DFT results

When the point defect Ni_Li in ferroelectric LiTaO₃ in R3c, #161 is calculated with HSE06 (remark: less sure for a partly filled d or f shell; a charge may not be stable; the host's gap is unsure; this method missed its lab check), the transition level above valence band (+3/+2) is 1.17 eV, the transition level below conduction band (+3/+2) is 4.26 eV, the transition level above valence band (+2/+1) is 1.23 eV and the transition level below conduction band (+2/+1) is 4.20 eV.

We ran HSE06 on the point defect Ruᵢ in 4H-SiC in P6₃mc, #186 (4H polytype, charge +1, spin 1/2, about Cs symmetry, nucleus: C with 4 Si at 1.86 to 1.98 Å and 1 Ru at 2.35 Å, 2.35 Å from the atom with the most spin) (remark: rough, as it's sensitive to the k-mesh) and found that its isotropic ¹³C hyperfine coupling a is 34.1 MHz and its axial ¹³C hyperfine coupling b (A∥ = a + 2b) is 5.63 MHz.

When an In atom (bonded to 5 O and 1 H; to 6 O without the defect; 2.20 Å from the defect) at an O vacancy holding one H (charge +1; as H on metal; the missing O was bonded to 1 In, 1 Ga and 1 Zn; nearest metals Ga at 1.8 Å, Zn at 2.0 Å, In at 2.2 Å, In at 3.3 Å and In at 3.7 Å) in amorphous In-Ga-Zn-O (In:Ga:Zn = 10:1:1) is calculated with LAK on r2SCAN geometries (remark: such values missed their lab check, which had only other elements; a learned potential made the glass; the structure isn't a minimum in HSE06), the quadrupole coupling C_Q of ¹¹⁵In is 211 MHz.

We ran r²SCAN on an O atom (neighbours Ga at 1.89 Å (which has 5 O), Ga at 1.91 Å (3 O), Ga at 2.03 Å (5 O), Zn at 2.38 Å (5 O); 2.5 Å from the defect) at an O vacancy with two H 2.3 and 2.4 Å away (charge +1; as H2; the missing O was bonded to 3 Ga; the metals nearest to the vacant site are Ga at 1.7 Å, Ga at 2.6 Å, Ga at 2.8 Å, Ga at 2.9 Å and Ga at 3.4 Å) in amorphous Ga-Zn oxide (Ga:Zn = 5:1) (remark: a learned potential made the glass; this form is never the stable one in HSE06) and found that its net s spin on the atom (in its PAW sphere) is 0.007 electrons and its net p spin on the atom (in its PAW sphere) is 0.049 electrons.

When diffusion of Mg along the Σ9 (221)[11̄0] symmetric tilt grain boundary of fcc Al is calculated with PBEsol (remark: the same calculation in r2SCAN missed its lab check), the energy of the substitutional Mg above the most stable state of Mg there is 0.00 eV, the energy of the pair of substitutional Mg and a vacancy on Al sites above the most stable state of Mg there is 0.10 eV and the energy of the Mg interstitial or interstitialcy above the most stable state of Mg there is 0.62 eV.

We ran PBEsol ΔSCF on r2SCAN+rVV10 geometries on a surface Al atom (bonded to F and 3 N; 1.7 Å below the adsorbate-free surface's top heavy atom; one of 3 alike) beside intact adsorbed SiMe3(NMe2) on (0001) surface of AlN with three fluorine atoms for every four outermost aluminum atoms (surface concentration Γ = 1.00 nm⁻²) (remark: its lab check passed, but had no case like this; the slab has an unscreened polarization field; the slab's own field lowers the top's lines by roughly 0.55 eV against the substrate's; its calibration, in a metal, may not carry over; a bond of the surface opens) and found that its core-level Al 2p3/2 binding energy (from the vacuum level of the adsorbate-free surface, calibrated to one measured line) is 79.43 eV.

When Al on B's site next to a vacancy of N in h-BN in P63/mmc (at the measured lattice, charge +1, atom: Al with 3 N at 1.77 to 2.14 Å, part of the defect) is calculated with r²SCAN (remark: the vacancy's electrons may be shared out unevenly), the Bader charge of Al (ground state) is 2.30 e.

When the point defect Iᵢ in RuSi in Pm3̄m, #221 (minimum-energy configuration, I_Si plus kicked-out Si, I coordination 8 Ru + 7 Si, off-lattice host Si, μ_I from HI (reactant) and H₂ (product)) is calculated with r²SCAN (remark: not checked against measurements; the small cell strains the interstitial, raising its energy), the solution energy (without zero-point energy) is 12.56 eV and the solution energy (with zero-point energy) is 12.58 eV.